Simulation summary

* fluorite-type In2Pt, Sn_Pt center, substituted fraction x = 1/8: LAK near-Fermi-level density of states (DOS, window half-width ≈ 0.4 eV) 0.344 states/eV per atom
* TaHf2Se6, neutral Ta_Hf center in a sheet, 36-atom supercell: vdW-DF2 near-Fermi-level density of states (DOS, window half-width ≈ 0.4 eV) 0.365 states/eV per atom
* In3RuBa (#166): HSE06 near-Fermi-level density of states (DOS, window half-width ≈ 0.4 eV) 0.469 states/eV per atom
* Fe3GaSi2 (P6/mmm): HSE06 near-Fermi-level density of states (DOS, window half-width ≈ 0.4 eV) 0.240 states/eV per atom, spin polarisation in the vicinity of the Fermi level -25.51 %, maximum spin magnetic moment on a single atom 2.407 μB
* Ti2ZrMoSe8, neutral Se vacancy (next to 1 Mo and 2 Ti) in a sheet, 24-atom cell: r2SCAN+D3(BJ)-ATM near-Fermi-level density of states (DOS, window half-width ≈ 0.4 eV) 0.289 states/eV per atom, spin polarisation in the vicinity of the Fermi level 27.11 %, total magnetization of the cell 5.988 μB, maximum spin magnetic moment on a single atom 1.952 μB
* Si4C3Ge (Pmn21), As substituting for C (site 1 of 3), 1 in 12: MS-PBEl near-Fermi-level density of states (DOS, window half-width ≈ 0.4 eV) 0.132 states/eV per atom
* TiZr2HfTe8 (#10), Sb_Te center (next to 1 Ti and 2 Zr), substituted fraction x = 1/16: optB88-vdW near-Fermi-level density of states (DOS, window half-width ≈ 0.4 eV) 0.361 states/eV per atom
* Y3AlN (Pm-3m): HSE06 near-Fermi-level density of states (DOS, window half-width ≈ 0.4 eV) 0.339 states/eV per atom
* VTiZr2N4 (#160), Ni_V center, substituted fraction x = 1/4: r2SCAN+rVV10 (remark: doubtful: the cells may differ in a second way, such as a distortion that only some of them made, so their differences needn't come from the stated change) near-Fermi-level density of states (DOS, window half-width ≈ 0.4 eV) 0.417 states/eV per atom
* TiLa3Sb5 (#193), Zr_Ti center, substituted fraction x = 1/4: r2SCAN+rVV10 near-Fermi-level density of states (DOS, window half-width ≈ 0.4 eV) 0.304 states/eV per atom
* D022 VAl3 (I4/mmm), Pt substituting for Al (site 1 of 2), 1 in 27: HISS near-Fermi-level density of states (DOS, window half-width ≈ 0.4 eV) 0.282 states/eV per atom
* Pd2Pt9Sb (#123), neutral V_Pt center (site 2 of 4), 24-atom supercell: PBEsol near-Fermi-level density of states (DOS, window half-width ≈ 0.4 eV) 1.091 states/eV per atom
* hcp Co (P63/mmc), Cr substituting for Co, 1 in 36: PBEsol (remark: doubtful) near-Fermi-level density of states (DOS, window half-width ≈ 0.4 eV) 1.000 states/eV per atom, spin polarisation in the vicinity of the Fermi level -40.53 %, total magnetization of the cell 51.19 μB, maximum spin magnetic moment on a single atom 1.833 μB
* NbNi2 (I4/mmm), neutral Ni vacancy, 27-atom cell: HSE06 near-Fermi-level density of states (DOS, window half-width ≈ 0.4 eV) 0.399 states/eV per atom
* Y6Si2PTe3 (#12), neutral V_Te center (site 1 of 2), 36-atom supercell: PBEsol near-Fermi-level density of states (DOS, window half-width ≈ 0.4 eV) 0.338 states/eV per atom
* Hf3AlN (Cmcm): HISS near-Fermi-level density of states (DOS, window half-width ≈ 0.4 eV) 0.368 states/eV per atom
* Al4Ag (#139), Cd_Ag center, substituted fraction x = 1/5: HSE06 (remark: doubtful) near-Fermi-level density of states (DOS, window half-width ≈ 0.4 eV) 0.318 states/eV per atom
* MoTi4C4N (#166), neutral H_i center, 40-atom supercell: PBEsol near-Fermi-level density of states (DOS, window half-width ≈ 0.4 eV) 0.292 states/eV per atom
* MoTiW2Te8 (#156): HSEsol near-Fermi-level density of states (DOS, window half-width ≈ 0.4 eV) 0.122 states/eV per atom
* orthorhombic CoLa2O4 (#64): HSE06 near-Fermi-level density of states (DOS, window half-width ≈ 0.4 eV) 0.000 states/eV per atom, maximum spin magnetic moment on a single atom 2.647 μB [expt.: ordered moment 2.9 μB (for Co)]
* Al7Cu2Ag5 (#187), Hg_Al center (site 4 of 4), Hg doping level: 14.3%: HISS (remark: doubtful: differences from other cells or methods may come from unequal k-meshes, smearings or other settings) near-Fermi-level density of states (DOS, window half-width ≈ 0.4 eV) 0.217 states/eV per atom
* CuPt7 (#225), Ge_Cu center, substituted fraction x = 1/4: HISS near-Fermi-level density of states (DOS, window half-width ≈ 0.4 eV) 0.743 states/eV per atom
* Ga5RuY (#123), Co_Ru center, substituted fraction x = 1/4: HSEsol near-Fermi-level density of states (DOS, window half-width ≈ 0.4 eV) 0.249 states/eV per atom
* Sn3Ta2SSe9 (#1): rVV10 (remark: doubtful: the average over energy may be far from the value at the Fermi level itself, and can even change the other way) near-Fermi-level density of states (DOS, window half-width ≈ 0.4 eV) 0.222 states/eV per atom
* BiGaIn6 (#123), Cd_In center (next to 4 Ga and 8 In), substituted fraction x = 1/24: r2SCAN near-Fermi-level density of states (DOS, window half-width ≈ 0.4 eV) 0.418 states/eV per atom
* SnMo3Nb3Ge (#146), Sb_Sn center, substituted fraction x = 1/4: r2SCAN near-Fermi-level density of states (DOS, window half-width ≈ 0.4 eV) 0.422 states/eV per atom
* GeCr2VSe6 (#146), Pb_Cr center (site 2 of 2), substituted fraction x = 1/8: PBEsol near-Fermi-level density of states (DOS, window half-width ≈ 0.4 eV) 0.461 states/eV per atom, spin polarisation in the vicinity of the Fermi level 62.13 %, total magnetization of the cell 25.2 μB, maximum spin magnetic moment on a single atom 2.881 μB
* MnFe2Pd4Ni5 (P4/mmm), Pt substituting for Ni (next to 4 Mn and 8 Ni), 20% Pt: TM near-Fermi-level density of states (DOS, window half-width ≈ 0.4 eV) 0.724 states/eV per atom, spin polarisation in the vicinity of the Fermi level -41.98 %, total magnetization of the cell 14.41 μB, maximum spin magnetic moment on a single atom 3.542 μB
* Au2Pd6Pt (#12): vdW-DF-cx near-Fermi-level density of states (DOS, window half-width ≈ 0.4 eV) 1.463 states/eV per atom
* Mo4Sc4B3C3 (#2): r2SCAN+D3(BJ) near-Fermi-level density of states (DOS, window half-width ≈ 0.4 eV) 0.457 states/eV per atom
* In3Ni2 (#164): LDA (VWN) near-Fermi-level density of states (DOS, window half-width ≈ 0.4 eV) 0.352 states/eV per atom
* CuAu2Y3Mg3 (#157), neutral V_Au center, 27-atom supercell: r2SCAN+D3(BJ)+SOC near-Fermi-level density of states (DOS, window half-width ≈ 0.4 eV) 0.704 states/eV per atom